Compound	Symmetry	System	Theory	Remark	Result
HfTa2NbC4	C2/m	neutral Hf vacancy, 32-atom cell, from the pure elements	r²SCAN	-	defect formation energy 5.2 eV
3R-MoSe2	R3m	sheet, 2 layers	PBE+D3(BJ)	-	avg. NN distance r_NN 2.529 Å; thickness between the outermost atoms 9.712 Å; average spacing between neighboring layers 6.361 Å
ordered AlP0.5Sb0.5	R3m	neutral missing P atom (VP), 28 atoms/cell	HSE	doubtful: the step to a band edge, which was taken from another method's bands, may not hold here	computed largest gap near E_F 0.319 eV; computed energy separation between the highest filled and lowest empty states 0.000 eV
ordered Mg0.5Zn0.5Se	P6_3mc	-	PET-OMAD-S (machine-learned potential)	-	lowest zone-center optical phonon frequency (negative if imaginary) 31.75 cm-1
indium gallium aluminum phosphide (InGaAl4P6)	C222	-	r²SCAN	doubtful: it includes the strain energy of another functional's geometry	formation energy referenced to the I-4m2 phases of GaAl2P3 and InAl2P3 1.473 meV per atom
Hf2S2Se4Zr	Cm	-	r2SCAN+D3(BJ)	-	lattice parameter along the a axis 13.79 Å; b 3.718 Å; lattice parameter c 8.861 Å
calcium magnesium fluoride (CaMgF4)	P4/mmm	Ag on the Ca site (AgCa), 1 in every 4 substituted	r²SCAN	-	net spin magnetic moment per cell 0.999 μ_B; maximum site-projected spin moment 0.596 μ_B
ordered Mg0.25Zn0.75O	Amm2	neutral missing Zn atom (VZn) (site 2 of 2), 32-atom supercell, referenced to the pure elements	GGA-PBEsol	-	defect formation energy 5.7 eV
niccolite (AsNi)	-	(11-20) surface, thickness t = 5.5 Å	r²SCAN	-	surface energy γ 1.1 J/m2
Mg2CdZnO4	P3m1	-	MACE-MPA-0 (machine-learned potential)	-	lowest zone-center optical phonon frequency (negative if imaginary) 53.53 cm-1
B2 AlNi	Pm-3m	Ga on the Al site (GaAl), Ga doping level: 25%	LDA	-	average DOS within approximately ±0.4 eV of the Fermi level 0.432 states/eV per atom
lithium yttrium aluminum silicide (LiYAlSi2)	Imm2	(100) surface, thickness t = 4.0 Å	GGA-PBEsol	-	average DOS within approximately ±0.2 eV of the Fermi level 0.559 states/eV per atom